Calculated properties

According to DFT-r2SCAN, ordered Na0.5Li0.5F in #166 has a nearest neighbours (Li–F) of 2.08 Å and a nearest neighbours (Na–F) of 2.24 Å.
At the DFT-r2SCAN level, Sc4Mg2Zr in Cmmm shows a largest spin moment within a sphere of 0.48 μB.
At the r2SCAN+U level, TlUV2O8 in #164 shows a site moments (U) of 0.89 μB.
According to r2SCAN+U, Cu6CrO8 in Fm-3m has a quadrupole coupling size (Cr) of 1.60 MHz, a highest NQR line (Cr) of 0.854 MHz, a field gradient Vzz (O) of 1.61 ×10²¹ V/m², a field gradient's asymmetry (O) of 0.59, a quadrupole coupling size (O) of 0.997 MHz and a highest NQR line (O) of 0.282 MHz.
According to DFT-r2SCAN, Y5Pd2 in #15 has a resistivity times mean free path along worst axis of 32.8 ×10⁻¹⁶ Ω m² and a spin polarisation of current of 2 %.
According to r2SCAN+rVV10, RbBa4Sb3O in #140 has an electrons per atom (filled shells, Sb 5p) of 4.5, a band centre from the valence band top (filled shells, Sb 5p) of -1.18 eV, an electrons per atom (filled shells, O 2p) of 5.3 and a band centre from the valence band top (filled shells, O 2p) of -2.86 eV.
At the DFT-r2SCAN level, Mg3Pd2Al7 in #166 shows a mean Bader basin volume (Mg) of 7.0 Å³, a mean Bader basin volume (Pd) of 30.1 Å³ and a mean Bader basin volume (Al) of 18.4 Å³.
At the DFT-r2SCAN level, Sr3Zn2Al7 in #166 shows a plasma frequency of 4.49 eV, a rms Fermi velocity of 6.77 ×10⁵ m/s, a resistivity times mean free path of 17.9 ×10⁻¹⁶ Ω m², a lowest plasma frequency of 3.72 eV, a highest plasma frequency of 4.83 eV and a resistivity times mean free path along best axis of 15.2 ×10⁻¹⁶ Ω m².
According to DFT-r2SCAN, Sr2Pd3Sb2 in #12 has a states at the Fermi level of 0.39 per eV per atom.
At the r2SCAN+U level, Rb2CoPdO4 in #38 shows a mean Bader basin volume (Rb) of 27.3 Å³, a mean Bader basin volume (Co) of 13.1 Å³, a mean Bader basin volume (Pd) of 22.6 Å³ and a mean Bader basin volume (O) of 16.3 Å³.
At the DFT-r2SCAN level, YPt2Si2 in Fmmm shows a plasma frequency of 5.06 eV, a rms Fermi velocity of 6.65 ×10⁵ m/s, a resistivity times mean free path of 14.0 ×10⁻¹⁶ Ω m², a lowest plasma frequency of 3.82 eV, a highest plasma frequency of 6.04 eV and a resistivity times mean free path along best axis of 9.98 ×10⁻¹⁶ Ω m².
According to DFT-r2SCAN, KCu2P in I41/amd has a volume of 23.6 Å³/atom.